DFT results

r²SCAN predicts that Ta$_2$Nb$_2$In [C2/m, #12] has an unscreened free-carrier plasma energy ħω_p of 3.47 eV, a minimum unscreened plasma energy over polarizations of 3.33 eV, a lowest bulk plasmon energy of 19.59 eV, an opaque-surface solar absorptance α$_{sol}$ of 40 %, a luminous transmittance T$_{lum}$ for a 10 nm thin film of 18 % and a width of the hyperbolic frequency range of 0.00 eV.

r²SCAN predicts that Y6GeP2S3 [C2/m] has an unscreened free-carrier plasma energy ħω_p of 4.31 eV, a minimum unscreened plasma energy over polarizations of 4.16 eV, a lowest bulk plasmon energy of 16.89 eV, an opaque-surface solar absorptance α$_{sol}$ of 61 %, a luminous transmittance T$_{lum}$ for a 10 nm thin film of 57 % and a width of the hyperbolic frequency range of 0.00 eV.

r²SCAN predicts that TaCuAu [P-6m2] has an unscreened free-carrier plasma energy ħω_p of 4.88 eV, a minimum unscreened plasma energy over polarizations of 3.06 eV, a lowest bulk plasmon energy of 14.56 eV, a quasi-static Q$_{LSPR}$ (−ε$_1$/ε$_2$) at 633 nm of 0.03, an opaque-surface solar absorptance α$_{sol}$ of 41 % and a luminous transmittance T$_{lum}$ for a 10 nm thin film of 13 %.

r²SCAN predicts that Ca$_2$Ni$_3$B$_6$ [Cmmm, #65] has an unscreened free-carrier plasma energy ħω_p of 3.47 eV, a minimum unscreened plasma energy over polarizations of 2.92 eV, a lowest bulk plasmon energy of 17.54 eV, a quasi-static Q$_{LSPR}$ (−ε$_1$/ε$_2$) at 633 nm of 0.23, an opaque-surface solar absorptance α$_{sol}$ of 41 % and a luminous transmittance T$_{lum}$ for a 10 nm thin film of 27 %.

r²SCAN predicts that Ti$_4$ZnGaN$_2$ [P$\bar{6}$m2, #187] has an unscreened free-carrier plasma energy ħω_p of 2.47 eV, a minimum unscreened plasma energy over polarizations of 1.98 eV, a lowest bulk plasmon energy of 15.56 eV, an opaque-surface solar absorptance α$_{sol}$ of 44 %, a luminous transmittance T$_{lum}$ for a 10 nm thin film of 23 % and a width of the hyperbolic frequency range of 0.00 eV.

r²SCAN predicts that MgZnAl$_4$ [Cmc2$_1$, #36] has an unscreened free-carrier plasma energy ħω_p of 9.25 eV, a minimum unscreened plasma energy over polarizations of 8.68 eV, a lowest bulk plasmon energy of 14.74 eV, a quasi-static Q$_{LSPR}$ (−ε$_1$/ε$_2$) at 633 nm of 1.3, an opaque-surface solar absorptance α$_{sol}$ of 12 % and a luminous transmittance T$_{lum}$ for a 10 nm thin film of 9 %.

r²SCAN gives Ba$_2$Ga$_2$Al$_3$ [C2/m, #12] an unscreened free-carrier plasma energy ħω_p of 3.11 eV, a minimum unscreened plasma energy over polarizations of 1.97 eV, a lowest bulk plasmon energy of 10.75 eV, an opaque-surface solar absorptance α$_{sol}$ of 49 %, a luminous transmittance T$_{lum}$ for a 10 nm thin film of 24 % and a width of the hyperbolic frequency range of 0.00 eV.

r²SCAN gives Pd3Pt3Ge2 [Pmmm] an unscreened free-carrier plasma energy ħω_p of 2.35 eV, a minimum unscreened plasma energy over polarizations of 2.24 eV, a lowest bulk plasmon energy of 14.99 eV, an opaque-surface solar absorptance α$_{sol}$ of 40 %, a luminous transmittance T$_{lum}$ for a 10 nm thin film of 9 % and a width of the hyperbolic frequency range of 0.00 eV.

r²SCAN gives Co4Zn5 [I4/mmm] an unscreened free-carrier plasma energy ħω_p of 6.36 eV, a lowest bulk plasmon energy of 13.92 eV, an opaque-surface solar absorptance α$_{sol}$ of 38 %, a luminous transmittance T$_{lum}$ for a 10 nm thin film of 28 %, a width of the hyperbolic frequency range of 0.00 eV and a mean imaginary dielectric constant ε₂ due to interband transitions at wavelengths of 800 to 2500 nm of 21.

r²SCAN gives Ba$_2$AgAu$_4$Si$_3$ [P$\bar{4}$m2, #115] an unscreened free-carrier plasma energy ħω_p of 4.29 eV, a minimum unscreened plasma energy over polarizations of 3.30 eV, a lowest bulk plasmon energy of 11.83 eV, an opaque-surface solar absorptance α$_{sol}$ of 42 %, a luminous transmittance T$_{lum}$ for a 10 nm thin film of 25 % and a width of the hyperbolic frequency range of 0.00 eV.

r²SCAN predicts that CrNiIr6 [P4/mmm] has an unscreened free-carrier plasma energy ħω_p of 6.64 eV, a minimum unscreened plasma energy over polarizations of 6.36 eV, a quasi-static Q$_{LSPR}$ (−ε$_1$/ε$_2$) at 633 nm of 0.34, an opaque-surface solar absorptance α$_{sol}$ of 26 %, a luminous transmittance T$_{lum}$ for a 10 nm thin film of 9 % and a width of the hyperbolic frequency range of 0.00 eV.

r²SCAN gives ZrTiNi2 [P21/m] an unscreened free-carrier plasma energy ħω_p of 3.07 eV, a minimum unscreened plasma energy over polarizations of 2.85 eV, a lowest bulk plasmon energy of 15.40 eV, an opaque-surface solar absorptance α$_{sol}$ of 41 %, a luminous transmittance T$_{lum}$ for a 10 nm thin film of 20 % and a width of the hyperbolic frequency range of 0.00 eV.

r2SCAN+rVV10 predicts that Hf$_3$Se$_2$ [I4/mmm, #139] has an unscreened free-carrier plasma energy ħω_p of 3.62 eV, a minimum unscreened plasma energy over polarizations of 1.40 eV, a lowest bulk plasmon energy of 20.01 eV, an opaque-surface solar absorptance α$_{sol}$ of 59 %, a luminous transmittance T$_{lum}$ for a 10 nm thin film of 45 % and a width of the hyperbolic frequency range of 0.09 eV.

r²SCAN predicts that YScAgAu [F$\bar{4}$3m, #216] has an unscreened free-carrier plasma energy ħω_p of 4.45 eV, a lowest bulk plasmon energy of 11.68 eV, a quasi-static Q$_{LSPR}$ (−ε$_1$/ε$_2$) at 633 nm of 0.70, an opaque-surface solar absorptance α$_{sol}$ of 40 %, a luminous transmittance T$_{lum}$ for a 10 nm thin film of 57 % and a mean imaginary dielectric constant ε₂ due to interband transitions at wavelengths of 800 to 2500 nm of 26.

r²SCAN gives Y$_2$In$_2$AlSn$_3$ [Pmmm, #47] an unscreened free-carrier plasma energy ħω_p of 6.39 eV, a minimum unscreened plasma energy over polarizations of 6.34 eV, a lowest bulk plasmon energy of 13.32 eV, a quasi-static Q$_{LSPR}$ (−ε$_1$/ε$_2$) at 633 nm of 0.65, an opaque-surface solar absorptance α$_{sol}$ of 25 % and a luminous transmittance T$_{lum}$ for a 10 nm thin film of 17 %.

r²SCAN gives ScRu$_2$Si [Cmcm, #63] an unscreened free-carrier plasma energy ħω_p of 4.18 eV, a minimum unscreened plasma energy over polarizations of 2.32 eV, a lowest bulk plasmon energy of 20.40 eV, an opaque-surface solar absorptance α$_{sol}$ of 43 %, a luminous transmittance T$_{lum}$ for a 10 nm thin film of 24 % and a width of the hyperbolic frequency range of 0.45 eV.